Computed values

crystal	system	method	remark	C_Q(¹⁷O) [MHz]
low-density a-InGaZnO<sub>4</sub> model with ρ = 5.24 g·cm⁻³	O atom (bonded to 3 In and 1 Zn; 3.89 Å from the defect) at interstitial H (charge -1; as H on metal; nearest metals In at 1.7 Å, Ga at 3.1 Å, Ga at 3.5 Å, Zn at 3.7 Å and Ga at 3.7 Å)	LAK on r2SCAN geometries	such values missed their lab check; a learned potential made the glass; usually not the lowest form at this charge; the sign means little, as η is near 1	-0.78